Simulation summary

## wurtzite InN, at 1.5 gigapascals
DFT-HSE06 results
theoretical bandgap: 0.77 eV
experiment: InN (wurtzite, P63mc) at ambient pressure: band gap 0.67 eV (300 K)

## CaCN2 (space group R-3m, no. 166), uniaxial strain ∥ [0001]: +4.5%
HSE06@PBE results
theoretical bandgap: 4.92 eV